Computed values

[DFT (r2SCAN)] interstitial O at the asymmetric 22° grain boundary (10 -9 -1 7)/(5 -11 6 7) in hcp Ru, site ranked 85 of 136 from the most stable by a learned potential, 0.84 solute atoms per nm² (remark: not checked against measurements): energy of segregation from the most favorable bulk Ru site (negative for exothermic segregation) = -0.94 eV
[r2SCAN molecular dynamics] fluorinated monoclinic HfO2(001), with 7.6 bridging F per nm², recoil ejection of F from the surface, kick along the outward normal to the F atom, which has 2 F-Hf bonds to the surface and is outermost, 1.06 nm² cell at 0 K (remark: not checked against measurements; the fragment may still share charge with the slab where its flight was stopped): estimated residual outward kinetic energy of F after escape, for a recoil energy of 8.735 eV = 0.50 eV
[CCSD(T)//ωB97X-D3(BJ)] gas-phase dissociative electron attachment e⁻ + nPrSH → CH2CH2SH + CH3⁻, parent molecule: 1-propanethiol (remark: not checked against measurements): thermochemical threshold at 0 K = 3.68 eV
[r2SCAN-D4//ωB97X-D3(BJ)] dissociative electron attachment to gas-phase P(OH)2 producing P(OH)⁻ and OH (remark: not checked against measurements): thermochemical threshold at 0 K = 3.45 eV
[DFT (LDA)] Pca2₁ Hf0.5Zr0.5O2 with 12.5% Bi on cation sites, compensated by vacancies on 3.12% of O sites, stress-free, one quasi-random Hf14Zr14Bi4O62 cell, single domain, axis 1 the long one and 3 along the polarization as counted from fluorite (remark: not checked against measurements): elastic stiffness coefficient c44 (Voigt notation) = 78 GPa, elastic stiffness coefficient c55 (Voigt notation) = 61 GPa, elastic stiffness coefficient c66 (Voigt notation) = 103 GPa
[DFT (PBEsol)] P6_3mc AlN, (0001) film at -2% biaxial strain (remark: the same calculation in r2SCAN+rVV10 missed its lab check): ε_∞,⊥ = 4.49, electronic dielectric constant along [0001] = 4.77
[r2SCAN+rVV10 + harmonic transition-state theory on rescaled r2SCAN geometries and vibrations] OsAl (space group Pm-3m, No. 221), F interstitial migration, under 1 bar each of HF and H2, as if the solution stayed dilute and no compound formed (remark: not checked against measurements): log₁₀ of the permeability Φ (atoms m⁻¹ s⁻¹) at 100 °C = -40.2, log₁₀ of the permeability Φ (atoms m⁻¹ s⁻¹) at 400 °C = -14.3, log₁₀ of the permeability Φ (atoms m⁻¹ s⁻¹) at 800 °C = -2.2
[ωB97M-V//ωB97X-D3(BJ)] SbI2 + I⁺ dissociation channel of the isolated, rearranged SbI3⁺ ion (remark: not checked against measurements): dissociation energy (T = 0 K) = 3.29 eV
[transition-state theory on r2SCAN+rVV10] Si(100) (2×1) reconstructed surface with every dimer atom capped by one H, reaction Si-H* + SiMe3(NMe2) → Si-SiMe3* + HNMe2 (SiMe3(NMe2) = (dimethylamino)trimethylsilane), 1.18 nm² cell, gas at 10 Pa (remark: this method missed its lab check on sticking probabilities): Arrhenius parameter E_a for the rate constant from the adsorbed state at 250 °C = 1.36 eV, base-10 logarithm of the Arrhenius A factor for reaction from the adsorbed precursor state in s⁻¹ at 250 °C = 11.1, log10 of the forward rate constant from the adsorbed state (s⁻¹) at 250 °C = -2.1, log10(k_rev/s⁻¹) at 250 °C = 0.5, log10 γ (γ = reaction probability per collision) at 250 °C = -15.7
[r2SCAN on r2SCAN+rVV10 geometries] 2H-WS2:P (P63/mmc, [P] = 3.7×10²⁰ cm⁻³, 1% of S sites), bulk layered crystal, periodic array of neutral dopants, at the undoped r2SCAN+rVV10 lattice, no spin-orbit coupling (remark: the same calculation in HSE06 missed its lab check): calculated Δ(E_C − E_V) on doping for the host-like band edges = -0.038 eV
[DFT (PBEsol)] a 4-atom Ru cluster on bare rutile TiO2(110), unreacted with the surface (remark: the same calculation in r2SCAN+rVV10 missed its lab check; depends on the slab's thickness): energy of the heaped or upright form less the flat-lying form = -0.32 eV
[scalar-relativistic r2SCAN] pair of neutral Mg and Kr atoms in vacuum, lowest electronic state found, the interaction energy over the bare nuclei's repulsion (remark: not checked against measurements): screening function at an interatomic distance of 0.2 Å = 0.266, screening function at an interatomic distance of 0.25 Å = 0.208, screening function at an interatomic distance of 0.3 Å = 0.163, screening function at an interatomic distance of 0.35 Å = 0.130, screening function at an interatomic distance of 0.4 Å = 0.105, screening function at an interatomic distance of 0.45 Å = 0.0868